Computed values

compound, symmetry, method, remark, total magnetic moment per atom [μB/atom]
AgAlTi2O6, Pbam, r2SCAN meta-GGA, -, 0.00
YSc2Ge, P4_2/n, r2SCAN meta-GGA, -, 0.00
Sc4Sn3O12, P-1, r²SCAN+rVV10, -, 0.00
La2NiN3, Immm, r2SCAN meta-GGA, -, 0.17
ScTi2Mn, P4/nmm, r2SCAN meta-GGA, -, 0.03
Ni2FeSbO6, Pna2_1, r²SCAN+U, the magnetic order is undecided, 0.00
ScGaN2, Pnma, r2SCAN meta-GGA, -, 0.00
Rb2CuS2, Immm, r²SCAN+rVV10, -, 0.00